DFT (PBEsol) gives ErNbO4 (space group I-4m2) (+4.5% biaxial strain in the (001) plane) a spin polarization near EF of -100 %, a maximum site-projected spin moment of 2.854 μB, an energy relative to the unstrained structure of 46.09 meV atom⁻¹ and a mean in-plane stress (negative in compression) of 11.05 GPa.